First-principles data

Tl4Br3At in Cmmm, Cd substituting for Tl (next to 2 At and 4 Br), 1 in 16 by LDA (remark: doubtful: it includes the strain energy of another functional's geometry) -> substitution energy 1.3 eV
kesterite SnZnCu₂S₄, Zr_Cu defect (site 1 of 2), 1/8 substitution by r²SCAN-L (remark: doubtful: it includes the strain energy of another functional's geometry) -> substitution energy -0.2 eV
Sc₅As₄Se in C2/m, no. 12, Bi_As defect (site 2 of 2), 1/12 substitution by MACE-MPA-0 (machine-learned potential) -> substitution energy 2.0 eV
A15 IrV₃ in Pm3̄n, no. 223, Ge_Ir defect, 1/8 substitution by MS-B86bl (remark: doubtful: it includes the strain energy of another functional's geometry) -> substitution energy 0.9 eV
Ti2Cr2GaS8 in Imm2, Se substituting for S (next to 2 Cr, 1 Ga and 1 Ti), 1 in 16 by HSE (remark: doubtful: it includes the strain energy of another functional's geometry) -> substitution energy 0.3 eV
Pd₆La₂B in R3̄m, no. 166, C_B defect, 1/4 substitution by r²SCAN+D3(BJ) -> substitution energy 2.2 eV
ZnP₂O₄H₄ in Pmma, no. 51, Cl_O defect (2-fold site), 1/16 substitution by r²SCAN+D3(BJ) -> substitution energy 4.5 eV
Hf₂SSe₃ in P2/m, no. 10, Br_S defect, 1/4 substitution by r²SCAN+D3(BJ) -> substitution energy 0.4 eV
Ti12AgIn3 in P4/mmm, Si substituting for In (site 2 of 2), 1 in 6 by SOGGA11 (remark: doubtful: it includes the strain energy of another functional's geometry) -> substitution energy -0.9 eV
Zr₂Y₂O₇ in C2/m, no. 12, F_O defect (4-fold site), 1/21 substitution by r²SCAN -> substitution energy 1.8 eV
Nb₂Ba₄O₉ in P6₃/m, no. 176, Cs_Ba defect (site 3 of 3), 1/8 substitution by GGA-PBEsol -> substitution energy 4.2 eV
InCuTe₂ in Pmn2₁, no. 31, Cd_Cu defect, 1/8 substitution by r²SCAN+D3(BJ)-ATM (remark: doubtful) -> substitution energy 0.0 eV
MoSnSe₄, Te_Se defect (next to 2 Mo and 1 Sn) in a sheet, 1/24 substitution by SCAN+rVV10 (remark: doubtful: it includes the strain energy of another functional's geometry) -> substitution energy 0.5 eV
Pt5Pd2Zn in I4/mmm, Al substituting for Pt (next to 8 Pt and 4 Zn), 1 in 25 by BLYP (remark: doubtful: it includes the strain energy of another functional's geometry) -> substitution energy -2.5 eV
AlMgB₄ in P6/mmm, no. 191, Tl_Al defect, 1/4 substitution by PET-MAD-S 1.6 (machine-learned potential) -> substitution energy 5.5 eV
Nb3S4 in P63/m, C substituting for S (6-fold site), 1 in 16 by HSE -> substitution energy 2.8 eV